Calculations on Rb2MgPb in Cmcm with r²SCAN yield a volume of 44.3 Å³ per atom. With r²SCAN, we obtain for SnGd₂ in P6₃/mmc, hexagonal a volume of 28.3 Å³ per atom.